First-principles data

Q: What does DFT-LDA give for YSc5N6 (Pmmm, No. 47)?
A: The calculated electronic band gap is 0.0 eV.

Task: estimate the PET-MAD-S 1.6 (machine-learned potential) result for HfZrAs2P2 (Pm, No. 6).
Answer: cell volume per atom 18 Å³/atom